Computed values

| compound | symmetry | theory | result |
|---|---|---|---|
| ScSeBr | Pmmn, No. 59 | r²SCAN+rVV10 | gap slope with pressure -86.8 meV/GPa; calculated gap slope with log volume 1.92 eV; calculated least direct gap slope with log volume 1.51 eV; hydrostatic bulk modulus 22.1 GPa |
| Cs₂Pb(OH)₆ | R-3, No. 148 | DFT-r2SCAN | distance to the next valence band 0.00 eV |